crystal  space group  case  functional  result  experimental value
orthorhombic Ce₃B₂N₄  Immm, No. 71  spin-unpolarized  DFT (r2SCAN)  shear modulus μ 103 GPa; Young modulus 255 GPa  -
ReO3-type FeF₃  Pm-3m, No. 221  -  hybrid DFT (HSE06)  E_f -2.69 eV per atom  FeF3 (R-3c): formation enthalpy -1039 kJ/mol
monoclinic HfLu₂SrO₆  P2₁, No. 4  spin-unpolarized  DFT (r2SCAN)  theoretical density 8.88 g cm⁻³; cohesive energy E_c 7.07 eV per atom  -
orthorhombic PtTiAs  Pnma, No. 62  -  DFT (r2SCAN)  largest local moment 0.77 μ_B; saturation magnetisation μ_0M_s 0.23 T; magnitude of the spin polarization at the Fermi level 59 %; energy of the lowest non-ferromagnetic order relative to the ferromagnetic state 4 meV per magnetic atom  -
tetragonal Al₄Au₄Ba  I4/m, No. 87  spin-unpolarized  DFT (r2SCAN)  V/N 21.2 Å^3/atom  -
RhRuS3  R32  -  DFT-PBE  E_f -0.42 eV per atom  -
cubic Al₅AgS₈  F-43m, No. 216  -  hybrid DFT (HSE06)  calculated bandgap energy 2.40 eV  -
Li2CoGeO4  Pc  -  DFT (r2SCAN)  V/N 10.8 Å^3/atom  -
SrHfN2  P4/nmm  -  hybrid DFT (HSE06)  V/N 16.7 Å^3/atom  -
half-Heusler PtLuSb  -  -  r²SCAN+rVV10  total magnetic moment per atom 0.00 Bohr magnetons per atom  -
hexagonal AuBa₂AsF₂  P6₃/mmc, No. 194  -  hybrid DFT (HSE06)  V/N 23.9 Å^3/atom  -
monoclinic SnCdFr₂Po₄  C2, No. 5  -  r²SCAN+rVV10  E_f -0.61 eV per atom  -